First-principles data

We ran rVV10 on trigonal SnZrSSe3 (space group P3m1, no. 156) (under 0.5 GPa) and found that its lowest optical phonon at the zone centre (negative if imaginary) is 24.64 cm⁻¹.